DFT results

Mg₃ZnSe₄ (P4̄3m) was studied in Boltzmann equation in r2SCAN+rVV10, where its share of the lattice thermal conductivity that is tunnelling between modes at 300 K by the Boltzmann equation in r2SCAN equals 1.02 %, its ratio of the best direction's lattice thermal conductivity to the worst's at 300 K by the Boltzmann equation in r2SCAN equals 1.00, its lattice thermal conductivity in r2SCAN with dispersion forces at 300 K in the worst direction equals 15.57 W/(m K), its mean width of the phonons, as a share of their frequency, at 300 K by the Boltzmann equation in r2SCAN equals 0.72 % and its mean lattice thermal conductivity at 300 K by the Boltzmann equation in r2SCAN equals 15.57 W/(m K). BaZnO₂ (P3₁21) was studied in r2SCAN0 (remark: without LO-TO splitting), where its highest zone-center phonon equals 656 cm⁻¹. Within HSE, Ca₂ZnTe₂S (Cmc2₁) is found to have a volume of 29.2 Å³ per atom. Within a model fitted to full electron-phonon transport (PBEsol, on bands fitted to HSE06's, with spin-orbit coupling), SrSc₂Se₄ (Fd3̄m) is found to have a best power factor with holes, as a mean over directions, by a model fitted to full matrix elements of 4.0 μW/(cm K²). Nb₄N₅ (I4/m) was studied in GGA-PBEsol, where its logarithmic mean energy of the phonons that couple equals 24.5 meV, its London penetration depth without defects equals 51 nm, its coherence length without defects equals 67 nm, its spread of the superconducting gap over the Fermi surface equals 42 % and its product of λ and the phonons' mean square energy equals 942 meV². MnFe₃Al₄ (P4/mmm) (double counting: fixed, bands: r2scan, kelvin: 600) was studied in r2SCAN+DMFT at 600 K with a fixed double counting, where its resistivity's change with a tenth of the assumed scattering rate equals 43 %, its paramagnet's power factor at 600 K by DMFT equals 0.5 μW/(cm K²) and its paramagnet's electronic thermal conductivity at 600 K by DMFT equals 26.5 W/(m K). Gd₄AsSe₃ (R3̄m) was studied in r²SCAN, where its largest atomic moment equals 7.05 μB, its magnetisation equals 0.00 T, its size of the spin polarisation at Fermi level equals 0.00 % and its lead of parallel spins over the best other order equals -40 meV per magnetic atom. Within Boltzmann equation in the hybrid HSE06, Zn₃BeS₄ (R3m) is found to have a share of the lattice thermal conductivity that is tunnelling between modes at 300 K by the Boltzmann equation in HSE06 of 1.70 %, a ratio of the best direction's lattice thermal conductivity to the worst's at 300 K by the Boltzmann equation in HSE06 of 1.10, a lattice thermal conductivity in HSE06 at 300 K in the worst direction of 15.9 W/(m K), a mean width of the phonons, as a share of their frequency, at 300 K by the Boltzmann equation in HSE06 of 1.27 % and a mean lattice thermal conductivity at 300 K by the Boltzmann equation in HSE06 of 16.91 W/(m K).